Computed values

* Ta$_2$NbWC$_2$ in P3m1, (11$\bar{2}$0) facet, film 9.3 angstroms in thickness: HSE N(E) within ~0.2 eV of E$_F$ 0.425 states/eV per atom
* kotulskite (PdTe), Bi incorporated on the Te sublattice (Bi$_{\mathrm{Te}}$), on 1 of 16 sublattice sites: DFT-LDA N(E) within ~0.4 eV of E$_F$ 0.506 states/eV per atom
* In$_4$Ga$_2$P$_3$Sb$_3$ in C2, neutral P antisite on the In site (P$_{\mathrm{In}}$) (site 2 of 2), 24-atom supercell, referenced to the pure elements: r²SCAN+SOC (remark: doubtful: it includes the strain energy of another functional's geometry) formation enthalpy 2.28 eV
* A15 Ta$_3$Au, Nb incorporated on the Au sublattice (Nb$_{\mathrm{Au}}$), on 1 of 8 sublattice sites: BEEF-vdW N(E) within ~0.4 eV of E$_F$ 1.043 states/eV per atom
* Cu3AsSe4 in I-42m, P substituting for Cu (site 2 of 2), 1 in 12: HSE N(E) within ~0.4 eV of E$_F$ 0.284 states/eV per atom
* SnGe15 in P-42m: r²SCAN N(E) within ~0.4 eV of E$_F$ 0.028 states/eV per atom
* ordered GaTe$_{0.125}$Se$_{0.625}$S$_{0.25}$ in P1, P incorporated on the S sublattice (P$_{\mathrm{S}}$) (site 1 of 2), on 1 of 4 sublattice sites: DFT-LDA (remark: doubtful) total spin magnetic moment of the cell 0.000 μ_B, maximum site-projected spin moment 0.000 μ_B
* Fe$_3$Co$_4$Pt$_3$Ni$_2$ in Pm, Au incorporated on the Ni sublattice (Au$_{\mathrm{Ni}}$) (13-fold site), on 1 of 6 sublattice sites: r²SCAN N(E) within ~0.4 eV of E$_F$ 0.648 states/eV per atom, spin polarization around the Fermi energy -60.72 %, total spin magnetic moment of the cell 57.2 μ_B, maximum site-projected spin moment 3.131 μ_B
* Ca$_2$In$_2$Bi$_3$ in C2/m, (0 0 1) facet, film 10.5 angstroms in thickness: optB88-vdW (remark: doubtful: it includes the strain energy of another functional's geometry) γ$_{surf}$ 0.42 J/m^2
* Co$_3$PtNi$_2$ in C2/m, (1 1 0) facet, film 9.7 angstroms in thickness: HSE (remark: doubtful: it includes the strain energy of another functional's geometry) γ$_{surf}$ 1.88 J/m^2
* La2Fe2P2N in C2/m: rMS-RPBEl N(E) within ~0.2 eV of E$_F$ 0.694 states/eV per atom
* K$_2$BC$_3$N$_3$ in Fdd2, (0 1 0) facet, film 6.6 angstroms in thickness: HSE IP 4.17 eV